LAK on r²SCAN geometries gives an In atom (bonded to 5 O; to 6 O without the defect; 3.44 Å from the defect) at interstitial H (charge -1; as H on metal; nearest metals In at 1.8 Å, In at 1.8 Å, Ga at 2.7 Å, Ga at 3.1 Å and In at 3.2 Å) in amorphous form of InGaZnO<sub>4</sub> (remark: such values missed their lab check, which had only other elements; a learned potential made the glass; usually not the lowest form at this charge) a C_Q (e²qQ/h) of ¹¹⁵In of 142 MHz. DFT-r2SCAN predicts that an In atom (bonded to 5 O; to 6 O without the defect; 3.76 Å from the defect) at an O vacancy (charge +2; the missing O was bonded to 2 In and 1 Ga; nearest metals In at 2.3 Å, Ga at 2.4 Å, In at 2.4 Å, In at 2.7 Å and Ga at 3.5 Å) in a-InGaZnO (In:Ga:Zn = 2:1:1) (remark: such values missed their lab check, which had only other elements; a learned potential made the glass; includes a lasting rearrangement of the glass) has a C_Q (e²qQ/h) of ¹¹⁵In of 249 MHz and an EFG asymmetry parameter η of 0.32. HSE06 on r²SCAN geometries gives an In atom (neighbours O at 2.03, 2.09, 2.11, 2.26 and 2.28 Å; nearest metal In at 2.99 Å; 2.39 Å from the defect) at interstitial H (charge +1; as a hydroxyl; nearest metals In at 2.4 Å, Zn at 2.5 Å, In at 2.6 Å, Zn at 2.9 Å and In at 3.2 Å) in amorphous In-Zn oxide (In:Zn = 5:1) (remark: such values missed their lab check, which had only other elements; a learned potential made the glass) a C_Q (e²qQ/h) of ¹¹⁵In of 333 MHz and an EFG asymmetry parameter η of 0.28. LAK on r²SCAN geometries gives an In atom (bonded to 5 O and 1 H; to 5 O without the defect; 2.16 Å from the defect) at an O vacancy holding one H (charge +1; as H on metal; the missing O was bonded to 3 In; nearest metals In at 2.0 Å, In at 2.5 Å, Zn at 2.8 Å, In at 2.9 Å and In at 3.3 Å) in a-InGaZnO (In:Ga:Zn = 4:2:3) (remark: such values missed their lab check, which had only other elements; a learned potential made the glass) a C_Q (e²qQ/h) of ¹¹⁵In of -333 MHz. DFT-r2SCAN predicts that an In atom (bonded to 5 O at 2.05 to 2.31 Å) in a-InGaZnO (In:Ga:Zn = 4:1:1) (defect-free, melt-quenched sample 1) (remark: such values missed their lab check, which had only other elements; a learned potential made the glass) has a C_Q (e²qQ/h) of ¹¹⁵In of 229 MHz and an EFG asymmetry parameter η of 0.69. r²SCAN with semicore states predicts that an In atom (bonded to 5 O at 2.10 to 2.15 Å) in a-InGaZnO (In:Ga:Zn = 2:1:2) (defect-free, melt-quenched sample 3) (remark: such values missed their lab check, which had only other elements; a learned potential made the glass) has a C_Q (e²qQ/h) of ¹¹⁵In of 230 MHz. DFT-r2SCAN gives an In atom (bonded to 5 O; 2.47 Å from the defect) at interstitial H (charge +1; as a hydroxyl; nearest metals In at 2.5 Å, Zn at 2.5 Å, Zn at 2.5 Å, Zn at 2.7 Å and In at 2.8 Å) in amorphous In-Ga-Zn oxide (In:Ga:Zn = 1:1:4) (remark: such values missed their lab check, which had only other elements; a learned potential made the glass; includes a lasting rearrangement of the glass) a C_Q (e²qQ/h) of ¹¹⁵In of 212 MHz and an EFG asymmetry parameter η of 0.62. DFT-r2SCAN predicts that an In atom (bonded to 5 O at 2.05 to 2.20 Å) in amorphous In-Zn-O with In:Zn = 2:1 (defect-free, melt-quenched sample 2) (remark: such values missed their lab check, which had only other elements; a learned potential made the glass) has a C_Q (e²qQ/h) of ¹¹⁵In of 314 MHz and an EFG asymmetry parameter η of 0.58.